Computed values

Task: estimate the SevenNet-l3i5 (machine-learned potential) result for rhombohedral ordered AlP₀.₆As₀.₄ (space group R3m, No. 160).
Answer: minimum optical phonon frequency ω_min at the Γ point (imaginary modes negative) 54.41 1/cm

Q: What does GGA-PBEsol give for hexagonal SnSi₂C₃ (space group P6₃mc, No. 186)?
A: The minimum optical phonon frequency ω_min at the Γ point (imaginary modes negative) is 71.61 1/cm, the average ε∞ is 7.998, the long-wavelength index of refraction (isotropic average) is 2.828 and the birefringence (ne − no) is 0.110.

Q: What does GFN1-xTB (tight binding) give for monoclinic gallium aluminum nitride Ga₅AlN₆ (space group Cm, No. 8)?
A: The minimum optical phonon frequency ω_min at the Γ point (imaginary modes negative) is 96.40 1/cm.

Task: estimate the r²SCAN result for GaScN2 (space group P3m1).
Answer: minimum optical phonon frequency ω_min at the Γ point (imaginary modes negative) 151.3 1/cm

Q: What does PET-OMAD-S (machine-learned potential) give for NiSi2 (space group Fm-3m) (-2% uniaxial strain along [001])?
A: The minimum optical phonon frequency ω_min at the Γ point (imaginary modes negative) is 308.5 1/cm.

Task: estimate the SevenNet-0 (machine-learned potential) result for β′-NbRu (+1% uniaxial strain along [110]).
Answer: minimum optical phonon frequency ω_min at the Γ point (imaginary modes negative) -28.24 1/cm

Task: estimate the PET-OMat-S (machine-learned potential) result for cubic LiRhO₂.
Answer: minimum optical phonon frequency ω_min at the Γ point (imaginary modes negative) 111.5 1/cm

Q: What does PET-OMat-S (machine-learned potential) give for rhombohedral ordered PbS₀.₅Se₀.₅ (space group R-3m, No. 166)?
A: The minimum optical phonon frequency ω_min at the Γ point (imaginary modes negative) is 31.32 1/cm.